Calculated properties

Within r²SCAN+rVV10, RuCp2 adsorbed on hydroxylated α-Al2O3(0001), with 5.1 terminal OH and 5.1 bridging OH per nm² (coverage 0.73 per nm², intact) (remark: a bond of the surface opens) is found to have a closest bonding distance of adsorbate Ru to surface H of 2.27 Å and a largest Ru-C bond length change upon adsorption of 0.030 Å.